crystal, symmetry, system, theory, result
orthorhombic Zr2NbN3, Immm, -, HSE06, volume 11.4 Å³/atom
tetragonal TiCu2Sn, P4/mmm, in the unit cell of TiCu2Ge, PBEsol, "density of states within about 0.2 eV of the Fermi level 0.658 states/eV per atom; mean Fermi velocity 3.386 10⁵ m/s; Drude plasma energy (mean over directions) 4.411 eV; Drude plasma energy (in the basal plane) 4.624 eV; Drude plasma energy (along c) 3.951 eV; resistivity times mean free path, ρλ (mean over directions) 11.16 10⁻¹⁶ Ω m²"
trigonal ordered Sn0.125Ge0.25Si0.625, P3m1, -, r²SCAN, lowest optical phonon at the zone centre (negative if imaginary) 50.97 cm⁻¹
orthorhombic GaAlB2As4, Amm2, -, PET-OMAD-S (machine-learned potential), lowest optical phonon at the zone centre (negative if imaginary) 72.18 cm⁻¹; mean lattice thermal conductivity at 300 K 48.17 W/(m K); mean lattice thermal conductivity at 300 K with a single isotope of each element 49.64 W/(m K)
VTi3C2N2, P4/mmm, -, SevenNet-0 (machine-learned potential), lowest optical phonon at the zone centre (negative if imaginary) 171.9 cm⁻¹
monoclinic Sn7C, Pm, sheared by +3.6% between the [001] and [010] axes, r²SCAN, lowest optical phonon at the zone centre (negative if imaginary) 27.08 cm⁻¹
LaFeGe3, I4mm, -, r²SCAN+rVV10, density of states within about 0.2 eV of the Fermi level 0.477 states/eV per atom
BiPO4, Cmcm, -, HSE06+BSE, refractive index at 589 nm with excitons 2.161